Calculated properties

At the transition-state theory on r2SCAN+rVV10 level, an isolated Cu adatom on Cu(111) carrying one I atom per four surface atoms (remark: not checked against measurements; the added element's arrangement is assumed) shows an adatom hop rate per path along the easy diffusion direction at 25 °C of 1.1e+10 s⁻¹, an adatom hop rate per path along the easy diffusion direction at 100 °C of 3.1e+10 s⁻¹ and an adatom hop rate per path along the easy diffusion direction at 250 °C of 1.1e+11 s⁻¹.
At the transition-state theory on RPBE with r2SCAN+rVV10's prefactor level, Cu on Ru(0001)-supported pseudomorphic bilayer Re (one adatom) (remark: not checked against measurements; the added element's arrangement is assumed; only a scale, as the barrier is under 3 kT) shows an adatom hop rate per path along the easy diffusion direction at 250 °C of 1.2e+11 s⁻¹ and an adatom hop rate per path along the easy diffusion direction at 400 °C of 2.2e+11 s⁻¹.